First-principles data

| Formula | Symmetry | Method | Length of lattice vector a [Å] | c-axis length [Å] | Mass per unit volume [g/cm3] | Average nearest-neighbor distance [Å] | Average distance from Te to its 4 nearest neighbors [Å] |
|---|---|---|---|---|---|---|---|
| ordered Cd0.5Zn0.5S0.75Te0.25 | P3m1, trigonal | DFT-r2SCAN | 4.115 | 13.46 | 4.873 | 2.427 | 2.643 |